DFT results

Within PBEsol on r²SCAN geometries, Hf on Nb's site in Nb2N in P-31m (rich limits set by the pure elements or spontaneous vacancies, ignoring other compounds) (remark: not checked against measurements) is found to have a solution energy (Nb-rich, Hf from bulk Hf) of -0.57 eV and a solution energy (N-rich, Hf from bulk Hf) of -2.18 eV.

S at a vacancy trap on the N sublattice of Ti2N in P42/mnm (S coordination: 6 Ti, incl. E_f(V_N) vs. elemental N, S source: S2 gas) was studied in r2SCAN meta-GGA (remark: not checked against measurements), where its solution energy (without zero-point energy) equals 1.82 eV and its solution energy (with zero-point energy) equals 1.88 eV.